Calculated properties

Calculations on Pb8S11 (space group C2) with optB86b-vdW yield a theoretical density of 6.75 g/cm³ and a formation energy with respect to competing phases of 21 meV per atom.